First-principles data

In experiments on unstrained MnNi (L1_0, P4/mmm), the band gap is 0 eV (a metal, no gap). Calculations on MnNi [Amm2, #38] (uniaxial strain ε = +3% along [010]) with r2SCAN meta-GGA yield a calculated band gap of 0.00 eV.
With DFT (PBE), we obtain for CaGe2SiS5 [Cm] a calculated band gap of 0.53 eV.
Calculations on Li4YTaO6 [C2, #5] (uniaxial strain ε = +2.4% along [100]) with GW (G0W0 from PBE) yield a calculated band gap of 5.94 eV.
With rev-vdW-DF2, we obtain for ordered Ta1.5Nb0.5O5 [Pm, #6] a calculated band gap of 2.90 eV.
With HSE06 hybrid DFT, we obtain for Y2MnCoO6 [P-6m2, #187] (ε_biax = +2% in the (11-20) plane) (remark: not the ground state) a calculated band gap of 0.00 eV.
With PBE0@PBE, we obtain for ordered Sn0.25Si0.75O2 [C2, #5] a calculated band gap of 6.21 eV.
Calculations on ordered Zr0.5Ti0.5Si2 [Amm2, #38] (ε_biax = +3% in the (001) plane) with DFT (PBE) yield a calculated band gap of 0.00 eV.
Calculations on Sc2InAl2N5 [C2/c] with r2SCAN meta-GGA yield a calculated band gap of 2.00 eV.
Calculations on tetragonal PbTiO3 [P4mm] with GLLB-SC yield a calculated band gap of 3.09 eV.
With r2SCAN+rVV10, we obtain for PZT 50/50 (Pb2ZrTiO6) [P4/mmm, #123] a calculated band gap of 1.99 eV.
Calculations on AlPS2Te2 [C2, #5] (ε_biax = +3% in the (001) plane, all other strains zero) with HSE06 hybrid DFT yield a calculated band gap of 1.23 eV.
Experiment gives WS2 (R3m) an optical gap of 2.07 eV (3R). With r2SCANh, we obtain for 3R-WS2 [R3m] a calculated band gap of 1.51 eV.